| Formula | System | Theory | Remark | ⁷¹Ga quadrupole coupling C_Q (eQV_zz/h) [MHz] |
|---|---|---|---|---|
| amorphous InGaZnO4 (cooled at 3 K/ps) | Ga atom (bonded to 5 O; 3.63 Å from the defect) at interstitial H (charge +1; as a hydroxyl; nearest metals Ga at 2.3 Å, In at 2.5 Å, In at 2.8 Å, In at 3.1 Å and Zn at 3.2 Å) | HSE06 on r2SCAN geometries | such values missed their lab check; a learned potential made the glass | -12.9 |